Simulation summary

Na4V2O7 (No. 19); r²SCAN; energy gain on self-trapping of an excess electron 0.91 eV; self-trapped electron level depth 2.06 eV; V-site electron polaron level below the conduction band edge 2.06 eV
KVO3·H2O (No. 33); r²SCAN; energy gain on self-trapping of an excess electron 0.63 eV; self-trapped electron level depth 1.46 eV; V-site electron polaron level below the conduction band edge 1.46 eV
Li2MoO4 (P21/c); r²SCAN; energy gain on self-trapping of an excess electron 0.93 eV; self-trapped electron level depth 2.02 eV; Mo-site electron polaron level below the conduction band edge 2.02 eV
Cs2WO4 (No. 62); r²SCAN; energy gain on self-trapping of an excess electron 1.06 eV; self-trapped electron level depth 2.68 eV; W-site electron polaron level below the conduction band edge 2.68 eV
Sr2LaVO6 (No. 36); r²SCAN; energy gain on self-trapping of an excess electron 0.97 eV; self-trapped electron level depth 2.01 eV
CsVO2(OH)2 (No. 43); r²SCAN; energy gain on self-trapping of an excess electron 1.35 eV; self-trapped electron level depth 3.38 eV; V-site electron polaron level below the conduction band edge 3.38 eV
TlVO2(SeO3) (Pna21); r²SCAN; energy gain on self-trapping of an excess electron 0.62 eV; self-trapped electron level depth 1.34 eV; V-site electron polaron level below the conduction band edge 1.34 eV
Na3LiMo2O8 (No. 15); r²SCAN; energy gain on self-trapping of an excess electron 0.96 eV; self-trapped electron level depth 2.17 eV; Mo-site electron polaron level below the conduction band edge 2.17 eV